DFT results

We ran r²SCAN+rVV10 on RbAu$_3$Se$_2$ (space group P$\bar{3}$m1) and found that its K$_0$ is 21 GPa.

When Ti$_{13}$O$_{22}$ (space group P$\bar{1}$) is calculated with r²SCAN (remark: the magnetic order is undecided), the maximum local magnetic moment is 0.56 Bohr magnetons, the J$_s$ is 0.25 T, the abs(P(E$_F$)) is 87 % and the energy gain of the FM state over the most stable alternative spin configuration is 1 meV per magnetic atom.

We ran an optimally tuned hybrid on TmCuW2O8 (space group P2/c) (remark: 4f levels left out) and found that its computed energy gap is 2.48 eV.

When MgIn2GeN4 (space group Pc) is calculated with r²SCAN, the elastic shear modulus is 73 GPa and the Young's modulus E is 188 GPa.

When Ti$_2$Ta$_2$C$_3$ (space group C2/m) is calculated with r²SCAN, the net magnetic moment μ is 0.00 Bohr magnetons per atom.

When TiV$_2$O$_4$ (space group C2/m) (ion: Cu, by: interstitial, directions: 1) is calculated with r²SCAN+U (on a learned potential's structures, which DFT didn't relax again where its forces were small, with any size correction from that potential's own relaxations), the copper interstitial migration energy along the most favorable pathway is 0.114 eV.

We ran r²SCAN on Fe3Co4Ge2 (space group P-3m1) and found that its maximum local magnetic moment is 3.09 Bohr magnetons, its J$_s$ is 1.58 T, its abs(P(E$_F$)) is 45 % and its energy gain of the FM state over the most stable alternative spin configuration is 69 meV per magnetic atom.

When SrLa$_5$Te$_8$ (space group I$\bar{4}$) is calculated with r²SCAN+rVV10, the elongation of the equilibrium crystal habit is 1, the flatness of the crystal's equilibrium form is 1.01, the average surface energy γ$_{avg}$ of the Wulff particle is 0.66 J/m2, the formation energy E$_f$ of 5 nm NPs is -1.733 eV atom⁻¹, the sphericity Ψ of the equilibrium particle shape is 0.97 and the area fraction of {001} facets in the Wulff shape is 4.5 %.

When Y4C3 (space group I-43d) is calculated with r²SCAN, the formation enthalpy is -0.39 eV atom⁻¹.

We ran r²SCAN on Ti$_5$WC$_6$ (10$\bar{1}$) (space group C2/m) and found that its work function is 3.96 eV.

We ran r²SCAN+rVV10 on the (211) surface of Mg4CdTe5 (space group I-4) and found that its surface energy γ is 0.59 J/m2.

When chalcopyrite MgGeSb$_2$ is calculated with r²SCAN, the formation enthalpy is -0.14 eV atom⁻¹.

When Co2Al9 (space group P21/c) is calculated with r²SCAN, from the Fermi surface, the direction-averaged plasma frequency is 3.14 eV.

When Sr$_3$Au$_{11}$ (space group Immm) is calculated with r²SCAN+rVV10, the formation enthalpy is -0.53 eV atom⁻¹.

When CuCrTeO$_6$ (space group P312) is calculated with r²SCAN+U, the maximum local magnetic moment is 2.06 Bohr magnetons, the J$_s$ is 0.12 T, the abs(P(E$_F$)) is 100 % and the energy gain of the FM state over the most stable alternative spin configuration is -63 meV per magnetic atom.

We ran r²SCAN+rVV10 on La$_3$Zn$_3$Ga$_2$ (space group Cmcm) and found that its volume is 23.3 Å³ per atom.